DFT results

Q: What does HISS give for a calcium-on-hafnium substitution (CaHf) in monoclinic hafnia [#14] (total spin moment of 0 μB in the 0 charge state and 1 μB in the -1 charge state, with a metastable structure in the -1 charge state) (remark: one charge is never the lowest (negative U); one vibration describes it poorly; such values missed their lab check)?
A: The effective phonon energy at charge 0, 0/-1 configuration coordinate is 88 meV, the Huang–Rhys S of the final charge state -1 after a vertical transition at the geometry of charge state 0 is 100 and the effective phonon energy at charge -1, 0/-1 configuration coordinate is 43 meV.